Calculations on the P-for-C substitution in the near-interface region of SiO₂ on polar-oriented 4H-SiC (1.2 Å into the 4H-SiC from interface 1, the Si face, (0001), of 4H-SiC against SiO2, at a site bonded to 4 Si) with HISS (remark: one site in one model; one charge is only metastable; includes a wider rearrangement of the stack; its depth differs with its charge; the same calculation in HSE06 missed its lab check) yield a transition level above valence band of 4H-SiC (+1/-1) of 4.11 eV.